Simulation summary

DFT (PBEsol) gives In₂Co₂Sr (I4/mmm) a lowest optical phonon at the zone centre (negative if imaginary) of 29.03 cm⁻¹. HSE06 hybrid DFT predicts that Cu₂BaS₂ (I4₁/amd) has a calculated smallest direct gap of 2.724 eV. When Cu2BaS2 (α, Pnma) is measured, the band gap is 2.3 eV. HSE06 hybrid DFT predicts that CuSc₂O₄ (P4/ncc) (remark: not the ground state) has a formation energy of -2.78 eV per atom. r2SCAN meta-GGA gives CsHBrI (Pm) a mean distance from the Cs site to its 6 nearest neighbours of 3.750 Å. r2SCAN meta-GGA gives Bi₂CaBa₄O₂ (P4/mmm) a formation energy of -1.93 eV per atom. DFT-LDA gives HfTiSi (P4/nmm) a volume of 16.3 Å³ per atom. r2SCAN meta-GGA gives MnFe₇ (Im-3m) (remark: without LO-TO splitting) a highest zone-center phonon of 312 cm⁻¹. DFT (PBEsol) predicts that Ag4Pb2S2Te3Se (P1) (on the lattice of Ag4Sn2S2Te3Se) has a mean distance to the nearest neighbour of 2.590 Å and a mean distance from the Pb site to its 4 nearest neighbours of 2.999 Å. DFT (PBEsol) gives Al₆WTaTi₄ (C2/m) a longitudinal speed of sound in a polycrystal of 5.948 km/s, a transverse speed of sound in a polycrystal of 3.178 km/s and an elastic Debye temperature of 422.5 K. r2SCAN meta-GGA gives TaTiLaO₆ (P-31c) (remark: without LO-TO splitting) a highest zone-center phonon of 756 cm⁻¹. r2SCAN meta-GGA gives Li₂KRbSe₂ (P4mm) an electron effective mass of 0.29 electron masses. MS0 gives PtTaS₃Se (P3m1) (remark: doubtful: it includes the strain energy of another functional's geometry) a formation energy of -0.61 eV per atom.